1. monoclinic Ac2AgIn3 (Cm): DFT-r2SCAN 5s orbital population per In atom (occupied states) 1.1, indium 5s band centre (filled states only, Fermi level at zero) -5.89 eV, 5p orbital population per In atom (occupied states) 2.2, indium 5p band centre (filled states only, Fermi level at zero) -2.48 eV
2. orthorhombic Y5As4Te (Immm): r²SCAN+rVV10 4d orbital population per Y atom (occupied states) 2.0, 4s orbital population per As atom (occupied states) 1.5, arsenic 4s band centre (filled states only, Fermi level at zero) -11.01 eV, 4p orbital population per As atom (occupied states) 4.0, arsenic 4p band centre (filled states only, Fermi level at zero) -2.93 eV, 5s orbital population per Te atom (occupied states) 1.6
3. Y2Pt3AuSn4 (P-4m2): DFT-r2SCAN 5s orbital population per Sn atom (occupied states) 1.4, tin 5s band centre (filled states only, Fermi level at zero) -8.25 eV, 5p orbital population per Sn atom (occupied states) 2.9, tin 5p band centre (filled states only, Fermi level at zero) -3.72 eV
4. trigonal EuB12H12 (P31c): DFT-r2SCAN 1s orbital population per H atom (occupied states) 0.9, hydrogen 1s band centre (filled states only, valence band top at zero) -6.00 eV
5. Y5IrPd4 (P4/mmm): DFT-r2SCAN 4d orbital population per Y atom (occupied states) 2.0, yttrium 4d band centre (filled states only, Fermi level at zero) -2.59 eV, 5d orbital population per Ir atom (occupied states) 8.0, iridium 5d band centre (filled states only, Fermi level at zero) -2.57 eV, 4d orbital population per Pd atom (occupied states) 9.3, palladium 4d band centre (filled states only, Fermi level at zero) -3.45 eV
6. K4BiF (Cmcm): r²SCAN+rVV10 2p orbital population per F atom (occupied states) 5.8, fluorine 2p band centre (filled states only, valence band top at zero) -5.45 eV
7. hexagonal YPt3Ga2 (P63/mmc): DFT-r2SCAN 4p orbital population per Ga atom (occupied states) 2.3, gallium 4p band centre (filled states only, Fermi level at zero) -4.10 eV
8. orthorhombic FePd14Pt (Amm2): DFT-r2SCAN 3d orbital population per Fe atom (occupied states) 6.3, iron 3d band centre (filled states only, Fermi level at zero) -4.07 eV, 4d orbital population per Pd atom (occupied states) 9.3, palladium 4d band centre (filled states only, Fermi level at zero) -2.64 eV, 5d orbital population per Pt atom (occupied states) 9.0, platinum 5d band centre (filled states only, Fermi level at zero) -3.21 eV
9. tetragonal BaSrRh2N2 (P-4m2): DFT-r2SCAN 5p orbital population per Ba atom (occupied states) 6.0, barium 5p band centre (filled states only, Fermi level at zero) -12.92 eV, 4d orbital population per Rh atom (occupied states) 8.0, rhodium 4d band centre (filled states only, Fermi level at zero) -2.24 eV, 2p orbital population per N atom (occupied states) 4.2, nitrogen 2p band centre (filled states only, Fermi level at zero) -3.92 eV
10. Zr2TiC3 (P-3m1): DFT-r2SCAN 4d orbital population per Zr atom (occupied states) 2.8, 3d orbital population per Ti atom (occupied states) 2.6, 2p orbital population per C atom (occupied states) 3.3, carbon 2p band centre (filled states only, Fermi level at zero) -2.70 eV
11. rhombohedral Rb4Ce3USe8 (R-3m): r²SCAN+rVV10 5f orbital population per U atom (occupied states) 3.2, uranium 5f band centre (filled states only, valence band top at zero) -0.13 eV, 4p orbital population per Se atom (occupied states) 4.8, selenium 4p band centre (filled states only, valence band top at zero) -3.12 eV
12. C2H8BrN (C2/c): r²SCAN+rVV10 2p orbital population per C atom (occupied states) 3.2, carbon 2p band centre (filled states only, valence band top at zero) -4.94 eV, 1s orbital population per H atom (occupied states) 0.6, hydrogen 1s band centre (filled states only, valence band top at zero) -5.52 eV, 2p orbital population per N atom (occupied states) 3.5, nitrogen 2p band centre (filled states only, valence band top at zero) -7.10 eV
13. monoclinic Mo2Pd5Pt5 (C2/m): DFT-r2SCAN 4d orbital population per Mo atom (occupied states) 5.0, molybdenum 4d band centre (filled states only, Fermi level at zero) -3.46 eV, 4d orbital population per Pd atom (occupied states) 9.2, palladium 4d band centre (filled states only, Fermi level at zero) -3.19 eV, 5d orbital population per Pt atom (occupied states) 8.9, platinum 5d band centre (filled states only, Fermi level at zero) -3.78 eV
14. orthorhombic Ti5Si2Bi2 (Cmce): DFT-r2SCAN 6p orbital population per Bi atom (occupied states) 3.7, bismuth 6p band centre (filled states only, Fermi level at zero) -3.28 eV
15. monoclinic SrAg2PdF6 (P21/c): DFT-r2SCAN 4d orbital population per Ag atom (occupied states) 9.9, silver 4d band centre (filled states only, valence band top at zero) -1.40 eV, 4d orbital population per Pd atom (occupied states) 8.4, palladium 4d band centre (filled states only, valence band top at zero) -2.01 eV, 2p orbital population per F atom (occupied states) 5.7, fluorine 2p band centre (filled states only, valence band top at zero) -4.26 eV
16. monoclinic ZrTi5C3 (C2/m): DFT-r2SCAN 4d orbital population per Zr atom (occupied states) 3.1, zirconium 4d band centre (filled states only, Fermi level at zero) -2.19 eV, 3d orbital population per Ti atom (occupied states) 2.8, titanium 3d band centre (filled states only, Fermi level at zero) -1.75 eV, 2p orbital population per C atom (occupied states) 3.4, carbon 2p band centre (filled states only, Fermi level at zero) -3.25 eV
17. Ruddlesden-Popper SrSm2Al2O7: DFT-r2SCAN 5d orbital population per Sm atom (occupied states) 1.3, samarium 5d band centre (filled states only, valence band top at zero) -2.45 eV, 3p orbital population per Al atom (occupied states) 0.7, aluminum 3p band centre (filled states only, valence band top at zero) -3.79 eV, 2p orbital population per O atom (occupied states) 5.1, oxygen 2p band centre (filled states only, valence band top at zero) -2.07 eV
18. monoclinic double perovskite Lu2NiMnO6: r²SCAN+U 5d orbital population per Lu atom (occupied states) 1.2, lutetium 5d band centre (filled states only, valence band top at zero) -3.39 eV, 4f orbital population per Lu atom (occupied states) 14, lutetium 4f band centre (filled states only, valence band top at zero) -2.19 eV, 3d orbital population per Ni atom (occupied states) 8.2, nickel 3d band centre (filled states only, valence band top at zero) -2.75 eV
19. monoclinic Ti8Mo2Rh (C2/m): DFT-r2SCAN 3d orbital population per Ti atom (occupied states) 2.9, titanium 3d band centre (filled states only, Fermi level at zero) -1.44 eV, 4d orbital population per Mo atom (occupied states) 5.5, molybdenum 4d band centre (filled states only, Fermi level at zero) -1.90 eV, 4d orbital population per Rh atom (occupied states) 8.3, rhodium 4d band centre (filled states only, Fermi level at zero) -3.35 eV
20. tetragonal Y2Pd9In (P4/mmm): DFT-r2SCAN 4d orbital population per Y atom (occupied states) 2.0, yttrium 4d band centre (filled states only, Fermi level at zero) -2.71 eV, 4d orbital population per Pd atom (occupied states) 9.4, palladium 4d band centre (filled states only, Fermi level at zero) -2.48 eV, 5s orbital population per In atom (occupied states) 1.2, indium 5s band centre (filled states only, Fermi level at zero) -5.53 eV
21. monoclinic MgV2Co3Sb3 (Cc): DFT-r2SCAN 5p orbital population per Sb atom (occupied states) 3.9, antimony 5p band centre (filled states only, valence band top at zero) -3.65 eV
22. tetragonal Rh2TiGe (I4/mmm): DFT-r2SCAN 4p orbital population per Ge atom (occupied states) 3.0, germanium 4p band centre (filled states only, Fermi level at zero) -4.64 eV
23. monoclinic Sc2Nb4Sn3C3 (C2/c): DFT-r2SCAN 5p orbital population per Sn atom (occupied states) 2.7, tin 5p band centre (filled states only, Fermi level at zero) -3.46 eV, 2p orbital population per C atom (occupied states) 3.2, carbon 2p band centre (filled states only, Fermi level at zero) -4.08 eV
24. VTe2 (R-3m): r²SCAN+rVV10 3d orbital population per V atom (occupied states) 3.9, vanadium 3d band centre (filled states only, Fermi level at zero) -1.80 eV, 5s orbital population per Te atom (occupied states) 1.9, tellurium 5s band centre (filled states only, Fermi level at zero) -11.24 eV, 5p orbital population per Te atom (occupied states) 4.3, tellurium 5p band centre (filled states only, Fermi level at zero) -2.89 eV